First-principles data

DFT (PBEsol) predicts that rhombohedral lithium nickel silver oxide Li3Ni3AgO8 [R-3m] ((0001) plane strained biaxially by +1%) has a (0001) out-of-plane strain of -0.768 %.

PBE+D3(BJ) gives trigonal WVS2Se2 [P3m1] ((0001) plane strained biaxially by -1%) a (0001) out-of-plane strain of 0.382 %.

DFT (PBEsol) gives rhombohedral Cd2AsCl [R3m] ((0001) plane strained biaxially by +2.4%) a (0001) out-of-plane strain of -2.180 %.

DFT (PBE) predicts that rhombohedral magnesium cadmium zinc oxide MgCdZn2O4 [R3m] ((0001) plane strained biaxially by -1.5%) has a (0001) out-of-plane strain of 1.105 %.

DFT (PBEsol) predicts that hexagonal Nb4C3Hf [P63/mmc] ((0001) plane strained biaxially by -1.5%) has a (0001) out-of-plane strain of 0.972 %.

DFT (PBEsol) predicts that rhombohedral indium gallium zinc oxide InGaZnO4 [R3m] ((0001) plane strained biaxially by -1%) has a (0001) out-of-plane strain of 0.966 %.

PBE+D3(BJ) predicts that hexagonal SbVSe4 [P63/mmc] ((0001) plane strained biaxially by -3.6%) has a (0001) out-of-plane strain of 4.152 %.

DFT (r2SCAN) gives hexagonal tantalum tin sulfide TaSnS2 [P63/mmc] ((0001) plane strained biaxially by +1%) a (0001) out-of-plane strain of -0.334 %.

DFT (PBE) predicts that rhombohedral magnesium cadmium tin oxide MgCdSn2O6 [R3] ((0001) plane strained biaxially by +3%) has a (0001) out-of-plane strain of -2.330 %.

DFT (PBEsol) predicts that WMoN2 [P-3m1] (+2.4% biaxial strain in the (0001) plane) has a (0001) out-of-plane strain of -1.475 %.

DFT (LDA) predicts that rhombohedral Cd2Zn3S3Se2 [R3m] ((0001) plane strained biaxially by -1.6%) has a (0001) out-of-plane strain of 1.213 %.

DFT (r2SCAN) gives rhombohedral copper aluminum titanium oxide CuAlTi2O6 [R3] ((0001) plane strained biaxially by -1.2%) a (0001) out-of-plane strain of 0.947 %.

DFT (PBEsol) gives trigonal BaAlSiH [P3m1] ((0001) plane strained biaxially by -0.8%) a (0001) out-of-plane strain of 0.685 %.

DFT (PBE) gives trigonal magnesium cadmium zinc oxide MgCd3Zn4O8 [P3m1] ((0001) plane strained biaxially by +2.25%) a (0001) out-of-plane strain of -2.082 %.

DFT (PBEsol) predicts that rhombohedral ordered Ga0.5Al0.5Sb [R3m] ((0001) plane strained biaxially by +1%) has a (0001) out-of-plane strain of -0.521 %.

DFT (PBEsol) predicts that rhombohedral ordered Ge0.5Si2.5C [R3m] ((0001) plane strained biaxially by +1%) has a (0001) out-of-plane strain of -0.907 %.